Crystal  Symmetry  Case  Functional  Remark  Result
Ni8N  Fm-3m  -  r²SCAN+rVV10  -  density of states within about 0.2 eV of the Fermi level 1.146 states/eV per atom; spin polarisation near the Fermi level -49.84 %; largest spin moment on one atom 0.826 μB
SrCaScAg4Ge3  I212121, orthorhombic  -  HSE06  doubtful: it includes the strain energy of another functional's geometry  formation energy -0.3 eV/atom
Hf2ZrS4Se2  P-3m1, trigonal  neutral Zr-on-Hf antisite, 36 atoms/cell  r²SCAN+D3(BJ)  -  mean outward shift of the defect site's first shell of neighbours 0.022 Å; largest shift of a host atom 0.023 Å
Cu2Sb2SeSTe2  P2/m  -  rev-vdW-DF2  doubtful: the gap is so narrow that the bands may be inverted  hole mass (harmonic mean over directions) 0.509 m_e
FePd6Al  P4/mmm  Tl substituting for Al, 1 in 4  PBEsol+DMFT  -  largest lasting moment of a d shell in the paramagnet 2.980 μB; largest instantaneous moment of a d shell 3.084 μB
Mn2GaGe  I4mm  (110) surface, 7.7 Å film  PBEsol  doubtful  magnetic moment 0.0 μB/atom
Au2Zn2In  P4/mbm  neutral Au-on-In antisite, 30-atom cell  LDA  -  density of states within about 0.4 eV of the Fermi level 0.283 states/eV per atom
W4Mo5 (110) surface  I4/mmm, tetragonal  d_slab = 20.0 Å  HSE06  -  calculated band gap 0.0 eV
MgPt2Zn2Ga2 (11-20) surface  R-3m, rhombohedral  d_slab = 8.6 Å  PBEsol  -  density of states within about 0.2 eV of the Fermi level 0.375 states/eV per atom
Ca3ZnAl3Sn2  P-62m, hexagonal  -  r²SCAN+SOC  -  density of states within about 0.2 eV of the Fermi level 0.347 states/eV per atom
SrCa3Ge2  Pmc21  (110) surface, 8.5 Å film  r²SCAN+D3(BJ)-ATM  -  electron affinity 2.2 eV
Ba5Sr4Mg (101) surface  P4/mmm, tetragonal  d_slab = 17.2 Å  BEEF-vdW  -  density of states within about 0.2 eV of the Fermi level 1.680 states/eV per atom